DFT results

[LAK + Landauer transport] Ta at the [1-10]-tilt Σ3 (111) symmetric grain boundary in bcc Mo, substituting for Mo, 2.91 solute atoms per nm² (remark: the same calculation in r2SCAN missed its lab check on pure metals' clean boundaries; the solute hardly binds there; the solute's site lies off the boundary plane; may not be converged): specific resistance added to the clean boundary's = 0.033 fΩ m², specific resistance = 0.840 fΩ m², mean electron reflection probability = 49.4 %, Landauer conductance per area = 0.5883 ×10¹⁵ S/m²
[LAK + Landauer transport] Mg at the Σ5 (210)[001] symmetric tilt grain boundary in fcc Cu, substituting for Cu, 3.5 solute atoms per nm² (remark: the same calculation in r2SCAN missed its lab check on pure metals' clean boundaries; may not be converged): specific resistance added to the clean boundary's = 0.038 fΩ m², specific resistance = 0.183 fΩ m², mean electron reflection probability = 17.4 %, Landauer conductance per area = 0.9536 ×10¹⁵ S/m²